Computed values

rhombohedral silver tantalum chloride AgTaCl6 (R-3, No. 148), under an applied pressure of 1 GPa by DFT-r2SCAN => lowest optical phonon at the zone centre (negative if imaginary) 51.58 cm⁻¹
monoclinic gallium aluminum sulfide Ga2Al3S8 (C2/m, No. 12) by DFT-PBEsol => lowest optical phonon at the zone centre (negative if imaginary) 92.66 cm⁻¹
hexagonal magnesium molybdenum nitride MgMoN2 (P63/mmc, No. 194), (10-10) plane strained biaxially by +3% by vdW-DF3-opt1 => lowest optical phonon at the zone centre (negative if imaginary) 104.5 cm⁻¹
tetragonal CaRu2GeAs (I4mm, No. 107), ε_biax = +1% in the (100) plane, all other strains zero by DFT-r2SCAN => lowest optical phonon at the zone centre (negative if imaginary) 139.1 cm⁻¹
orthorhombic Sr-Au-Ga compound Sr2Au3Ga (Pmm2, No. 25) by DFT-PBEsol => lowest optical phonon at the zone centre (negative if imaginary) 49.23 cm⁻¹
orthorhombic BeZn4SeTe4 (Imm2, No. 44), (100) plane strained biaxially by +1.5% by DFT-r2SCAN => lowest optical phonon at the zone centre (negative if imaginary) 46.09 cm⁻¹, mean electronic relative permittivity 7.415, long-wavelength refractive index (mean over directions) 2.723
TiZnBi (I4/mmm), +5.4% shear strain between [110] and [001] by DFT-HSE06 => lowest optical phonon at the zone centre (negative if imaginary) 67.43 cm⁻¹
Rh2Co3Ni (C2/m), -1% uniaxial strain along [001] by DFT-r2SCAN => lowest optical phonon at the zone centre (negative if imaginary) 121.2 cm⁻¹
tetragonal AgCuZnSiTe4 (I-4, No. 82) by DFT-HSE06 => lowest optical phonon at the zone centre (negative if imaginary) 45.33 cm⁻¹
trigonal potassium rhodium telluride KRhTe2 (P-3m1, No. 164) by MACE-MPA-0 (machine-learned potential) => lowest optical phonon at the zone centre (negative if imaginary) 71.76 cm⁻¹
LaLuCu2O2Se2 (P4mm), -2.4% uniaxial strain along [100] by r²SCAN+D4 => lowest optical phonon at the zone centre (negative if imaginary) 52.27 cm⁻¹, mean electronic relative permittivity 7.327, long-wavelength refractive index (mean over directions) 2.707
trigonal SiS2 (P3221, No. 154), under an applied pressure of 3 GPa by DFT (LDA) => lowest optical phonon at the zone centre (negative if imaginary) 74.02 cm⁻¹, mean electronic relative permittivity 7.123, long-wavelength refractive index (mean over directions) 2.669, birefringence (extraordinary less ordinary index) 0.192
Rb2CaMgBi2 (P-4m2) by r²SCAN+D3(BJ) => lowest optical phonon at the zone centre (negative if imaginary) 52.59 cm⁻¹
tetragonal Y-Pd-Ag compound Y2PdAg (P4/mmm, No. 123), (110) plane strained biaxially by -2% by DFT-r2SCAN => lowest optical phonon at the zone centre (negative if imaginary) 77.71 cm⁻¹
cubic calcium indium oxide Ca3InO (Pm-3m, No. 221) by PET-OMAD-S (machine-learned potential) => lowest optical phonon at the zone centre (negative if imaginary) 118.2 cm⁻¹
rhombohedral Li2TlSbBr6 (R-3, No. 148) by optB88-vdW => lowest optical phonon at the zone centre (negative if imaginary) 31.03 cm⁻¹
tetragonal potassium silver carbide KAgC2 (P42/mmc, No. 131) by PET-OMat-S (machine-learned potential) => lowest optical phonon at the zone centre (negative if imaginary) 19.03 cm⁻¹
rhombohedral ordered Cd0.25Mg0.75Se (R-3m, No. 166) by DFT-PBEsol => lowest optical phonon at the zone centre (negative if imaginary) 62.64 cm⁻¹, mean electronic relative permittivity 7.716, long-wavelength refractive index (mean over directions) 2.778, birefringence (extraordinary less ordinary index) -0.011
LaAs2O4Br (P4/mmm) by DFT-r2SCAN => lowest optical phonon at the zone centre (negative if imaginary) -299.4 cm⁻¹
Sr2La2O2S3 (C2/m) by DFT-r2SCAN => lowest optical phonon at the zone centre (negative if imaginary) 76.67 cm⁻¹, mean electronic relative permittivity 4.308, long-wavelength refractive index (mean over directions) 2.076
ilmenite-type MgGeO3 (R-3, No. 148), uniaxial strain ε = +0.5% along [0001] by DFT-PBEsol => lowest optical phonon at the zone centre (negative if imaginary) 196.2 cm⁻¹, mean lattice thermal conductivity at 300 K 14.90 W/(m K), lattice thermal conductivity across the c axis at 300 K 16.02 W/(m K), lattice thermal conductivity along the c axis at 300 K 12.65 W/(m K), mean lattice thermal conductivity at 300 K with a single isotope of each element 15.26 W/(m K)
FrInTe2 (P63/mmc) by PET-MAD-S 1.6 (machine-learned potential) => lowest optical phonon at the zone centre (negative if imaginary) 24.02 cm⁻¹
TeAsF (P3m1) by r²SCAN+D3(BJ) => lowest optical phonon at the zone centre (negative if imaginary) 26.18 cm⁻¹
tetragonal zirconium copper germanide ZrCu2Ge2 (I4/mmm, No. 139) by MACE-MPA-0 (machine-learned potential) => lowest optical phonon at the zone centre (negative if imaginary) 68.51 cm⁻¹